Calculated properties

Li$_2$CaAg$_2$P$_2$ (R$\bar{3}$m), (11$\bar{2}$0) surface plane, 10.6 Å thick film by r²SCAN → ionisation energy 4.27 eV
Sn3S4Se2 (R3), sheet, 3 layers by r2SCAN+D3(BJ) (remark: doubtful) → ionisation energy 6.29 eV
Sc4TiO4Se4 (C2/m), (110) surface, 10.1 Å film by r²SCAN → ionisation energy 5.78 eV
UPb$_2$TeO$_8$ (P2$_1$/c), (0 0 1) surface plane, 11.9 Å thick film by r2SCAN+rVV10 → ionisation energy 6.12 eV
RuNbO4 (I41md), (110) surface, 7.2 Å film by HSE → ionisation energy 7.07 eV
PbO$_2$ (lead dioxide) (I4/m), (1 1 0) surface plane, 15.9 Å thick film by rSCAN → ionisation energy 8.07 eV
Ga8Te3Se5, As substituting for Se (site 1 of 5) in a sheet, 6.67% As by HISS (remark: doubtful) → ionisation energy 6.21 eV
Cs2RbGaF6 (Fm-3m), (110) surface, 6.5 Å film by rev-vdW-DF2 → ionisation energy 6.68 eV
Tl$_4$ZrTe$_4$ (C2/m), (1 1 0) surface plane, 4.0 Å thick film by GGA-PBEsol → ionisation energy 4.51 eV
ordered GaAs$_{0.4}$Sb$_{0.6}$ (I$\bar{4}$m2), (1 0 0) surface plane, 4.2 Å thick film by GAM → ionisation energy 4.63 eV
(100) Tl2HgSnTe4 surface (I-42m), 12.6 Å thick by optB88-vdW → ionisation energy 5.32 eV
BaSr$_2$Sc$_2$O$_6$ (I4/mmm), (1 0 1) surface plane, 4.0 Å thick film by HSE → ionisation energy 5.36 eV
ZrPbO4 (I41md), (110) surface, 9.8 Å film by r²SCAN → ionisation energy 7.91 eV
Mn$_2$GeBr$_6$ (C2/m), ultrathin sheet, thickness 1 layer by r2SCAN+rVV10 → ionisation energy 6.52 eV
ordered PbSe$_{0.5}$Te$_{0.5}$ (C2/m), (0 1 0) surface plane, 17.8 Å thick film by r²SCAN → ionisation energy 4.89 eV
NaAlP$_2$Se$_6$ (C2), ultrathin sheet, N = 2 layers by HSE06+D3 → ionisation energy 6.72 eV